DFT results

We ran r²SCAN+U on Rb2VO3 (Cmcm) (species: O2, start: crystal) (remark: the crystal is unstable) and found that its energy liberated on incorporation of O₂ is 8.37 eV per molecule. We ran DFT (r2SCAN) on KCuIn₂Se₄ (Cc, monoclinic) (remark: the crystal is unstable) and found that its energy liberated on incorporation of O₂ is 5.88 eV per molecule. When K₂SbAs₃Te₂ (P1̄, triclinic) is calculated with r²SCAN+rVV10 (remark: the crystal is unstable), the energy liberated on incorporation of O₂ is 5.13 eV per molecule. When CdZnS₂ (I4̄2d, tetragonal) is calculated with r²SCAN+rVV10, the energy liberated on incorporation of O₂ is 3.97 eV per molecule and the O₂ mass uptake (step 1) is 26.5 %. We ran DFT (r2SCAN) on Ag₂CuAsS₄ (Pmn2₁, orthorhombic) (remark: the crystal is unstable) and found that its energy liberated on incorporation of O₂ is 4.57 eV per molecule. When Mg₂Ni₆BH (Fm3̄m, cubic) (species: O2) is calculated with DFT (r2SCAN), the energy liberated on incorporation of O₂ is 10.78 eV per molecule and the O₂ mass uptake (step 1) is 3.9 %. We ran DFT (r2SCAN) on Li₄TeO₅ (P1̄, triclinic) and found that its energy liberated on incorporation of O₂ is 0.00 eV per molecule, its energy liberated on incorporation of CO₂ is 0.94 eV per molecule, its O₂ mass uptake (step 1) is 0.0 % and its CO₂ mass uptake (step 1) is 18.7 %. We ran r²SCAN+rVV10 on wurtzite mercuric telluride (P6₃mc, hexagonal) and found that its energy liberated on incorporation of O₂ is 3.05 eV per molecule and its O₂ mass uptake (step 1) is 9.7 %. When K₄Sr₂SnAs₄ (P6₃cm, hexagonal) is calculated with r²SCAN+rVV10, the energy liberated on incorporation of O₂ is 7.92 eV per molecule and the O₂ mass uptake (step 1) is 3.6 %. When Ru3As4Te2 (P21/c) is calculated with r²SCAN+rVV10, the energy liberated on incorporation of O₂ is 3.54 eV per molecule and the O₂ mass uptake (step 1) is 9.3 %. When BaFe₂S₃ (Amm2, orthorhombic) (species: O2) is calculated with r²SCAN+rVV10, the energy liberated on incorporation of O₂ is 5.09 eV per molecule and the O₂ mass uptake (step 1) is 10.3 %. We ran DFT (r2SCAN) on monoclinic germanium phosphide and found that its energy liberated on incorporation of O₂ is 6.22 eV per molecule and its O₂ mass uptake (step 1) is 54.0 %. We ran DFT (r2SCAN) on SrZrN₂ (R3̄m, rhombohedral) and found that its energy liberated on incorporation of O₂ is 8.16 eV per molecule and its O₂ mass uptake (step 1) is 5.8 %. When Er2NiSb2 (R3m) is calculated with DFT (r2SCAN) (remark: the crystal is unstable), the energy liberated on incorporation of O₂ is 10.02 eV per molecule. We ran r²SCAN+rVV10 on Na2Te (Fm-3m) and found that its energy liberated on incorporation of O₂ is 4.46 eV per molecule and its O₂ mass uptake (step 1) is 27.7 %. When KSnAs (P6₃mc, hexagonal) is calculated with r²SCAN+rVV10, the energy liberated on incorporation of O₂ is 5.90 eV per molecule and the O₂ mass uptake (step 1) is 8.7 %. We ran r²SCAN+rVV10 on RbSb₂ (C2/m, monoclinic) and found that its energy liberated on incorporation of O₂ is 5.54 eV per molecule and its O₂ mass uptake (step 1) is 6.1 %. We ran r²SCAN+rVV10 on CsTlSe₂ (I4/mcm, tetragonal) (remark: the crystal is unstable) and found that its energy liberated on incorporation of O₂ is 3.12 eV per molecule. When RbGaGe₂S₆ (P1, triclinic) is calculated with r²SCAN+rVV10, the energy liberated on incorporation of O₂ is 4.32 eV per molecule and the O₂ mass uptake (step 1) is 24.3 %. When Ge₂P₂S₆ (P2₁/c, monoclinic) is calculated with r²SCAN+D4 (remark: the crystal is unstable), the energy liberated on incorporation of O₂ is 6.49 eV per molecule. We ran r²SCAN+rVV10 on Li₈Hg₃S₆ (C2, monoclinic) (species: O2) and found that its energy liberated on incorporation of O₂ is 4.99 eV per molecule and its O₂ mass uptake (step 1) is 30.1 %. We ran DFT (r2SCAN) on Li2ZrN2 (P-3m1) and found that its energy liberated on incorporation of O₂ is 8.00 eV per molecule and its O₂ mass uptake (step 1) is 9.0 %. We ran DFT (r2SCAN) on Hg₂NI (P6₃/mmc, hexagonal) (remark: the crystal is unstable) and found that its energy liberated on incorporation of O₂ is 4.64 eV per molecule.